DFT results

crystal; symmetry; theory; result
W3MnSi8 (111) surface; P4/mmm, no. 123; DFT (r2SCAN); γ_surf 2.01 J m⁻²
CuIn2Ge2N5; Cc; DFT (r2SCAN); E_form -0.03 eV/atom